Calculated properties

r2SCAN+U+rVV10 run on CoSiF₆·6H₂O (#2) finished: spacing between the uppermost valence band and the next one of like spin = 0.03 eV, energy offset to the valence-band maximum of the other spin channel = 0.50 eV
DFT (r2SCAN) run on CuP₃O₉ (#19) finished: spacing between the uppermost valence band and the next one of like spin = 0.00 eV, energy offset to the valence-band maximum of the other spin channel = 0.05 eV
DFT (r2SCAN) run on Ca₂UN₃ (calcium uranium nitride) (#71) finished: spacing between the uppermost valence band and the next one of like spin = 0.90 eV
r2SCAN+U run on MnCrO₃ (manganese chromium oxide) (#2) finished: spacing between the uppermost valence band and the next one of like spin = 0.37 eV
DFT (r2SCAN) run on CaCu₂F₆ (calcium copper fluoride) (#12) finished: spacing between the uppermost valence band and the next one of like spin = 0.00 eV
r2SCAN+U run on NdFeO₃ (neodymium iron oxide) (#62) finished: spacing between the uppermost valence band and the next one of like spin = 0.00 eV
r2SCAN+U run on KMn(HCO₂)₃ (#15) finished: spacing between the uppermost valence band and the next one of like spin = 0.20 eV
r2SCAN+U+rVV10 run on CsMnIn₂Br₅ (cesium manganese indium bromide) (#140) finished: spacing between the uppermost valence band and the next one of like spin = 0.00 eV
DFT (r2SCAN) run on stannite Cu₂CoSnSe₄ finished: spacing between the uppermost valence band and the next one of like spin = 0.15 eV
r2SCAN+U run on InVCl₂F (#123) finished: spacing between the uppermost valence band and the next one of like spin = 0.00 eV
r2SCAN+U+rVV10 run on K₂CaMnI₆ (potassium calcium manganese iodide) (#148) finished: spacing between the uppermost valence band and the next one of like spin = 0.00 eV
DFT (r2SCAN) run on Li₄Y₃NpSe₈ (lithium yttrium neptunium selenide) (#166) finished: spacing between the uppermost valence band and the next one of like spin = 0.00 eV